formula; symmetry; case; method; remark; result
underdense amorphous InGaZnO4 of density 5.53 g/cm³; -; "Zn atom (bonded to 4 O; 3.86 Å from the defect) at an O vacancy holding two H (charge +2; as one H on metal and a hydroxyl; the missing O was bonded to 4 In; nearest metals In at 2.3 Å, In at 2.3 Å, In at 2.3 Å, In at 2.6 Å and Ga at 3.6 Å)"; r2SCAN; "such values missed their lab check; a learned potential made the glass; the sign means little, as η is near 1"; "quadrupole coupling C_Q of ⁶⁷Zn -21.0 MHz; field-gradient asymmetry η 0.94"
GaP; -; substitutional hydrogen on the phosphorus site, 1×10²⁰ cm⁻³ neutral defects, hydrogen relaxed off-site into a vacancy–interstitial-like configuration; HSE06 (partly with r2SCAN force constants) + T-matrix and Boltzmann transport; the same calculation in r2SCAN missed its lab check; "lattice thermal conductivity at 300 K (with only the defect's mass change) 98.9 W/(m K); lattice thermal conductivity at 300 K (with only the defect's force-constant change) 30.6 W/(m K)"
Ru(chd) adsorbed on Ru(0001) precovered with 1.9 C6H6 per nm²; -; 1.59 nm² cell, chd: 1,3-cyclohexadiene; RPBE//rev-vdW-DF2; "the same calculation in rev-vdW-DF2 missed its lab check on clean surfaces; the clean surface's cell may differ in width"; change in adsorption energy from the clean surface (positive if weaker) 0.92 eV
Rh; No. 225; isolated 0.67 nm thick (110) slab, 5 layers of atoms, upper face decorated with ordered nitrogen adatoms at an areal density of 9.8 nm⁻²; r2SCAN; magnetic here, unlike the bulk, perhaps spuriously; "height of N above the film's highest atom -0.12 Å; shortest distance from adsorbed N to Rh 1.91 Å"
solid Ru(C12H17O)(C5Me5) (C12H17O has SMILES C=C(C)C=C1C=C([O-])CC(C)(C)C1); -; 4 formula units per primitive cell of the P21/c molecular crystal; rev-vdW-DF2; -; "density 1.398 g/cm³; lattice constant along the unique axis 13.392 Å"
amorphous In-Ga-Zn oxide (In:Ga:Zn = 1:4:1); -; "O atom (bonded to 2 Ga and 1 Zn; 3.46 Å from the defect) at an O vacancy (charge 0; the missing O was bonded to 3 Ga; nearest metals Ga at 1.6 Å, Ga at 1.7 Å, Ga at 2.4 Å, Ga at 2.8 Å and Ga at 3.2 Å)"; r2SCAN; "not checked against measurements; a learned potential made the glass; with the core hole its sign may differ"; "initial-state O 1s binding-energy shift (relative to its element's mean in the defect-free film) 0.08 eV; initial-state O 1s binding-energy shift (relative to the same atom without the defect) -0.03 eV"
methylated amorphous SiO2 as a model for SiOCH, with 2.8 Si–CH3 nm⁻² and 1.4 OH nm⁻²; -; "reaction AcOH → OAc* + H* (by O-H scission, opening one of the surface's Si-O bonds; AcOH = acetic acid), cell footprint 1.45 nm²"; r2SCAN+rVV10; "not checked against measurements; one patch of a glass that a learned potential made; the slab may have a lower form"; reaction energy (from the separated reactants to the adsorbed products) -0.05 eV
β-Si3N4(0001) surface terminated with 6.0 NH2 and 6.0 NH per nm²; -; "band of the N-H stretch of hydrogen-bonded NH bonded to two Si (the higher in wavenumber of 2 such; one mode per cell) at the reacting site after the step N-H* + Si(nPr)Cl3 → N-Si(nPr)Cl2* + HCl, cell covering 1.5 square nanometres"; r2SCAN+rVV10; the product may have lower forms; "mean length of the stretching bonds 1.025 Å; Cartesian force constant between the bond's two atoms (along the bond) 36.4 eV/Å²; hydrogen-bond length from H to N 2.13 Å"
oxygen vacancy (V_O) in amorphous indium gallium zinc oxide with In:Ga:Zn = 5:1:3; -; site average, EF at the conduction-band edge, referenced to ½O2; DD-PBE0; "a learned potential made the glass; not checked against measurements; some of its traps are shallow in r2SCAN, and may ionise in a larger cell"; formation energy (charge 0) 3.44 eV
perovskite SrTiO3 with 3 La for Sr and 3 Al for Ti in 8 formula units; -; one quasi-random cell, stress-free, space group P1, pseudocubic axes a ≤ b ≤ c; r2SCAN+rVV10; "this method missed its lab check; omits the quantum motion that keeps real SrTiO3 non-polar"; "soft-mode frequency along a 103 cm-1; soft-mode frequency along b 112 cm-1; soft-mode frequency along c 170 cm-1; soft-mode share of the ionic permittivity along a 0.16; soft-mode share of the ionic permittivity along b 0.32; soft-mode share of the ionic permittivity along c 0.29"
amorphous In-Zn oxide (In:Zn = 1:1); -; "O atom (bonded to 3 In and 1 Zn; 3.15 Å from the defect) at an O vacancy (charge +2; the missing O was bonded to 1 In and 3 Zn; nearest metals Zn at 2.0 Å, Zn at 2.2 Å, Zn at 2.5 Å, In at 2.6 Å and Zn at 3.4 Å)"; LAK on r2SCAN geometries; "such values missed their lab check; a learned potential made the glass"; quadrupole coupling C_Q of ¹⁷O -2.46 MHz
gas-phase dissociative ionization e⁻ + Zn(NEt2) → Zn + NEt2⁺ (rearranged) + 2 e⁻; -; -; ωB97M-V//ωB97X-D3(BJ); not checked against measurements; thermochemical threshold energy at 0 K 5.48 eV
Si(100)-(2×1) with the dangling bond of each dimer atom saturated by H; -; band of the twist of CH2 bonded to two C (one mode per cell) at the reacting site after the step Si-H* + Si(nPr)(OMe)3 → Si-Si(nPr)(OMe)2* + MeOH, cell covering 1.2 square nanometres; r2SCAN+rVV10; "not checked against measurements; this method's intensities are noisy on Si and Ge, and weak ones by twofold or more; the product may have lower forms"; infrared intensity (per cell, field normal to the surface) 0.0 km/mol
polar orthorhombic (Pca21) ZrO2 with Mg on 3.12% of the cation sites and compensating vacancies on 1.56% of the O sites; -; (001) film at -2% biaxial strain, one quasi-random Zr31MgO63 cell; r2SCAN+rVV10; -; "mean Bader charge of Mg 1.76 e; mean Bader charge of Zr 2.68 e; mean Bader charge of O -1.35 e"
hydroxylated α-Al2O3(0001), with 15.3 bridging OH per nm²; -; "O atom (in a molecule with no bond to the surface; bonded to H and C; donating an H bond to O) of intact adsorbed acetic acid, coverage 0.73 per nm²"; PBEsol ΔSCF on r2SCAN+rVV10 geometries; not checked against measurements; core-level O 1s binding-energy shift (relative to O bonded to H and C in gaseous AcOH) -2.58 eV
an isolated pair of neutral Mg and Os atoms; -; lowest electronic state found, classical scattering by the repulsive part of the potential, by centre-of-mass energy; scalar-relativistic ωB97M-V; not checked against measurements; "momentum-transfer cross section (at 100 eV) 3.77 Å²; momentum-transfer cross section (at 300 eV) 2.29 Å²; momentum-transfer cross section (at 1000 eV) 1.18 Å²; momentum-transfer cross section (at 3000 eV) 0.592 Å²"